First-principles data

KHf2V3O12 (R-3c) by r2SCAN+rVV10 -> calculated band gap 3.37 eV
Cs2AuBi (Cmcm) by HSE06 hybrid DFT -> calculated band gap 0.90 eV
Li6TiSi (Cmcm) by r2SCAN meta-GGA -> calculated band gap 0.00 eV
PdF4 (Fdd2) by HSE06 hybrid DFT -> calculated band gap 2.98 eV
germanous oxide (C2/m), spin-unpolarized by r2SCAN+rVV10 -> calculated band gap 1.73 eV
CoPd3Be4 (Im-3m), no spin by r2SCAN meta-GGA -> calculated band gap 0.00 eV
NaCl-type caesium hydride by HSE06 hybrid DFT -> calculated band gap 3.22 eV; vs expt.: band gap = 4.4 eV (at zero pressure)
GeV2S7 (P-1) by r2SCAN+rVV10 -> calculated band gap 0.00 eV
Zr3W2N3 (P4/nmm) by r2SCAN meta-GGA -> calculated band gap 0.00 eV
In2SiS5 (P-1) by r2SCAN+rVV10 -> calculated band gap 1.97 eV
RaCdO2 (I4/mcm) by HSE06 hybrid DFT -> calculated band gap 1.80 eV
CuMnFeO4 (P4_122) by PBE0 -> calculated band gap 3.52 eV
Ni3GeS5 (P-1) by r2SCAN+rVV10 -> calculated band gap 0.00 eV
Ba3Cr2MnRu3H18 (Cc) by HSE06 hybrid DFT -> calculated band gap 2.38 eV
Pd3Au5 (P-6m2) by r2SCAN meta-GGA -> calculated band gap 0.00 eV
Ag2SeS4 (P1) by r2SCAN meta-GGA -> calculated band gap 1.50 eV